Crystal	System	Functional	Remark	Result
LaCu2/AlN(0001) metal-semiconductor junction	-	r2SCAN meta-GGA	-	interfacial energy per unit area (γ_int) 1.42 J m⁻²
In0.5625Al0.1875Ga0.25As–InxAl1−xAs (x = 0.375) heterointerface on a (001) InP substrate	-	HSE06 with spin–orbit coupling	-	CBM of In0.375Al0.625As relative to In0.5625Al0.1875Ga0.25As 0.539 eV; VBM of In0.5625Al0.1875Ga0.25As relative to In0.375Al0.625As 0.190 eV; calculated band gap of In0.5625Al0.1875Ga0.25As 0.882 eV; calculated band gap of In0.375Al0.625As 1.611 eV
Pm-3m HfRu(110) on Pnma NaMgF3(001)	-	r²SCAN+rVV10	this method failed a lab check: work of separation	work of separation 1.20 J m⁻²
Gd/4H-SiC(000-1) metal-semiconductor junction	-	r2SCAN meta-GGA	-	interfacial energy per unit area (γ_int) 0.72 J m⁻²
Pt6Si5(001) (P21/m) on an InSe(0001) (P-6m2) substrate	-	r²SCAN+rVV10	-	shortest distance across the interface 2.53 Å; interfacial dipole energy 0.72 eV
a-Mg2Nd2O5 on GaAs	-	r2SCAN meta-GGA	a learned potential made the glass; this method failed its lab check	gate dielectric density 5.400 g/cm^3; electronic dielectric constant of the gate insulator 3.718
Fm-3m LaP(100) on I-42d SiO2(001)	-	r²SCAN+rVV10	-	shortest distance across the interface 2.14 Å
Ga(010) on a scheelite-structured CaMoO4(001) substrate	-	r²SCAN+rVV10	-	film–substrate separation 1.91 Å
AlN/GaN(0001) heterostructure with an interfacial N atom replaced by O	sheet concentration of 2.85×10¹⁴ atoms/cm²	r2SCAN meta-GGA	-	bulk-to-interface segregation energy ΔE_seg (GaN bulk reference) 0.14 eV; bulk-to-interface segregation energy ΔE_seg (AlN bulk reference) -0.46 eV; partitioning energy (bulk AlN minus bulk GaN) 0.61 eV
crystalline ScWN2/a-ZrO2, interfacial oxygen 4.5 nm⁻²	-	r²SCAN with HSE06 band edges	a learned potential made the glass; doubtful	p-type Schottky barrier 3.364 eV
largely disordered PtY on amorphous HfO2	-	r2SCAN meta-GGA	a learned potential made the glass	Φm,vac (separated metal slab) 3.084 eV; work of adhesion Wad for rigid separation 3.883 J m⁻²
V2B3/3C-SiC(001) metal-semiconductor junction	-	r2SCAN meta-GGA	-	interfacial energy per unit area (γ_int) 2.56 J m⁻²
In(101) on a rock salt-structured CaO(001) substrate	-	r²SCAN+rVV10 with HSE06 band edges	-	n-type Schottky barrier 2.20 eV
crystalline Zr3TaC4 on amorphous Al2O3 with 4.5 O/nm² between them	-	r2SCAN meta-GGA	a learned potential made the glass	Φm,vac (separated metal slab) 4.571 eV
WSeS/SbI3 van der Waals heterostructure	-	r²SCAN+rVV10 with HSE06 band edges	-	CBM of WSeS relative to SbI3 0.035 eV
Bi(0001) on WO3(010) (monoclinic tungsten trioxide structure)	-	r²SCAN+rVV10 with HSE06 band edges	-	n-type Schottky barrier 0.26 eV
VRh3/SiGe(001) metal-semiconductor junction	-	r2SCAN meta-GGA	-	interfacial energy per unit area (γ_int) -0.70 J m⁻²
Si3N4(10-10) (P31c) with a LaGaO3(100) (Pnma) overlayer	-	r²SCAN+rVV10 with HSE06 band edges	-	VBM of LaGaO3 relative to Si3N4 -2.17 eV; CBM of LaGaO3 relative to Si3N4 -2.81 eV
GaAs(110) (F-43m) with a CdAs2O6(10-11) (P-31m) overlayer	-	r²SCAN+rVV10 with HSE06 band edges	-	VBM of CdAs2O6 relative to GaAs -2.73 eV; CBM of CdAs2O6 relative to GaAs 0.18 eV
WRh3/Ge(110) metal-semiconductor junction	-	r2SCAN meta-GGA	-	interfacial energy per unit area (γ_int) -0.20 J m⁻²
MoSTe on PtSe2	-	HSE06 with r²SCAN's spin-orbit shift	-	calculated band gap of PtSe2 1.741 eV; calculated band gap of MoSTe 1.490 eV
ZnSnAs2(110) (I-42d) with a CuI(110) (F-43m) overlayer	-	r²SCAN+rVV10 with dielectric-dependent hybrid r²SCAN band edges	not checked against measurements	VBM of CuI relative to ZnSnAs2 -0.54 eV; CBM of CuI relative to ZnSnAs2 1.77 eV
Pt2Si on GaSb(001)	-	r²SCAN with HSE06 band edges	this method failed a lab check: a barrier's change between two contacts on one III–V crystal; this method failed a lab check: a barrier's change between two nitrides or other such compounds on Si or Ge	n-type Schottky barrier 0.48 eV; p-type Schottky barrier 0.05 eV
PtSi/CdZnTe2(110) metal-semiconductor junction	-	r2SCAN meta-GGA	-	interfacial energy per unit area (γ_int) 0.80 J m⁻²
AlP(110) (F-43m) on an InSb(110) (F-43m) substrate	-	r²SCAN+rVV10	-	work of separation 0.87 J m⁻²; shortest distance across the interface 2.52 Å; interfacial dipole energy 0.57 eV
Lu2O3(100) (Ia-3) with a BaTiF6(10-10) (R-3m) overlayer	-	r²SCAN+rVV10 with HSE06 band edges	-	VBM of BaTiF6 relative to Lu2O3 -3.41 eV; CBM of BaTiF6 relative to Lu2O3 -2.49 eV
KNdTe2(10-11) (R-3m) on a CdSe(10-10) (P63mc) substrate	-	r²SCAN+rVV10	-	work of separation 0.38 J m⁻²; shortest distance across the interface 2.84 Å; interfacial dipole energy -1.16 eV
Ag4SiO4(110) (P42/n) on an InGaZnO4(11-20) (R3m) substrate	-	r²SCAN+rVV10	-	work of separation 1.38 J m⁻²; shortest distance across the interface 1.92 Å; interfacial dipole energy -0.84 eV
NiSi2/Si(001) metal-semiconductor junction, with interfacial Pd	-	r2SCAN meta-GGA	-	interfacial energy per unit area (γ_int) 0.45 J m⁻²
Al replacing Si at the interface between Si(001) and SiO2, dimer interface model	sheet concentration of 1.69×10¹⁴ atoms/cm²	HSE06 hybrid DFT	an idealized interface; this method failed its lab check	segregation energy from bulk Si -1.00 eV
Ni2Ga3/InGaAs2(001) metal-semiconductor junction	-	r2SCAN meta-GGA	-	interfacial energy per unit area (γ_int) 1.29 J m⁻²
HfOs/AlN(000-1) metal-semiconductor junction	-	r²SCAN with HSE06 band edges	this method failed its lab check	n-type Schottky barrier 2.55 eV; p-type Schottky barrier 3.06 eV